* (100)-oriented Si slab with a 2×1 reconstruction and every dimer atom singly terminated by F, recoil ejection of F from the surface, kick 25° from the outward normal at a random open azimuth to the F atom, which has 1 F-Si bond to the surface and is outermost, 1.18 nm² cell at 0 K, one trajectory after a recoil of 7.344 eV: r²SCAN molecular dynamics upward displacement of the F atom at 7.65 fs 0.56 Å, upward displacement of the F atom at 15.52 fs 1.02 Å, upward displacement of the F atom at 27.09 fs 1.51 Å, upward displacement of the F atom at 44.11 fs 2.04 Å
* α-cristobalite SiO2(101) at a coverage of 4.9 F/nm², recoil ejection of F from the surface, single trajectory, topmost F bonded to 1 surface Si atom and given 8.315 eV of kinetic energy along the outward normal, 1.63 nm² supercell, T = 0 K: r²SCAN molecular dynamics upward displacement of the F atom at 6.14 fs 0.53 Å, upward displacement of the F atom at 13.64 fs 1.06 Å, upward displacement of the F atom at 23.45 fs 1.58 Å, upward displacement of the F atom at 33.95 fs 2.01 Å, upward displacement of the F atom at 49.29 fs 2.51 Å, upward displacement of the F atom at 66.99 fs 3.00 Å
* initially adsorbate-free W(110) slab with F added at an areal density of 7.1 nm⁻², recoil ejection of F from the surface, 5.525 eV F recoil perpendicular to and away from the surface, outermost site, 2 F–W surface bonds, cell area 0.85 nm², 0 K, one run: r²SCAN molecular dynamics upward displacement of the F atom at 7.43 fs 0.54 Å, upward displacement of the F atom at 16.1 fs 1.07 Å, upward displacement of the F atom at 24.9 fs 1.51 Å, upward displacement of the F atom at 37.89 fs 2.04 Å, upward displacement of the F atom at 53.38 fs 2.57 Å, upward displacement of the F atom at 67.61 fs 3.02 Å
* TiN (100) (bare starting surface, added fluorine coverage 16.8 nm⁻²), recoil ejection of F from the surface, single trajectory, topmost F bonded to 1 surface Ti atom and given 6.123 eV of kinetic energy along the outward normal, 0.71 nm² supercell, T = 0 K: r²SCAN molecular dynamics (remark: the fragment may still share charge with the slab where its flight was stopped) upward displacement of the F atom at 7.14 fs 0.53 Å, upward displacement of the F atom at 15.72 fs 1.06 Å, upward displacement of the F atom at 24.42 fs 1.51 Å, upward displacement of the F atom at 36.8 fs 2.04 Å, upward displacement of the F atom at 50.74 fs 2.58 Å
* fluorinated monoclinic HfO2(001), with 7.6 bridging F per nm², recoil ejection of F from the surface, 8.735 eV F recoil perpendicular to and away from the surface, outermost site, 2 F–Hf surface bonds, cell area 1.06 nm², 0 K, one run: r²SCAN molecular dynamics (remark: the fragment may still share charge with the slab where its flight was stopped) upward displacement of the F atom at 5.84 fs 0.54 Å, upward displacement of the F atom at 12.28 fs 1.07 Å, upward displacement of the F atom at 18.36 fs 1.52 Å, upward displacement of the F atom at 26.66 fs 2.05 Å, upward displacement of the F atom at 36.08 fs 2.58 Å, upward displacement of the F atom at 44.72 fs 3.02 Å